First-principles data

According to GGA-PBE, C$_{3}$Si$_{5}$ (space group R3m) has a cell volume per atom of 12.5 Å³ per atom. At the GGA-PBE level, ScKPBr (space group R3m) shows a formation energy from the elements of -1.29 eV atom⁻¹.